Relaxed structures from a DFT study of the gas-phase oxidative addition Ru(CH3)Cp(CO) + Cl2 → Ru(CH3)CpCl2(CO)

They can include metastable forms and fragments. Learned potentials proposed many of the starting structures.

A free molecule (7 C, 2 Cl, 8 H, 1 O and 1 Ru atoms, singlet), relaxed in ωB97X-D3(BJ):
19
pbc="F F F"
Ru 0.312 0.558 0.113
C -1.745 1.074 -0.314
H -2.091 0.566 -1.226
H -2.336 0.776 0.558
H -1.834 2.16 -0.423
C -0.722 -1.383 0.366
H -1.802 -1.483 0.45
C 0.029 -1.358 -0.858
H -0.382 -1.441 -1.864
C 1.404 -1.205 -0.514
H 2.244 -1.131 -1.203
C 1.49 -1.168 0.925
H 2.398 -0.991 1.498
C 0.19 -1.293 1.457
H -0.08 -1.221 2.509
C 0.388 1.66 -1.407
O 0.431 2.286 -2.354
Cl 2.397 1.68 0.344
Cl -0.289 1.913 1.942

The reactants' complex (7 C, 2 Cl, 8 H, 1 O and 1 Ru atoms, singlet), relaxed in ωB97X-D3(BJ):
19
pbc="F F F"
Ru 0.199 -0.028 -0.411
C 1.955 -0.885 0.436
H 1.704 -1.84 0.923
H 2.753 -1.084 -0.296
H 2.365 -0.206 1.202
C -2.015 0.077 -0.188
H -2.716 -0.239 -0.959
C -1.505 1.386 -0.009
H -1.726 2.249 -0.637
C -0.629 1.379 1.133
H -0.088 2.236 1.533
C -0.609 0.058 1.654
H -0.024 -0.283 2.507
C -1.436 -0.767 0.831
H -1.647 -1.823 0.99
C 0.339 -1.414 -1.64
O 0.404 -2.302 -2.364
Cl 1.65 1.36 -1.438
Cl 1.026 2.127 -3.268
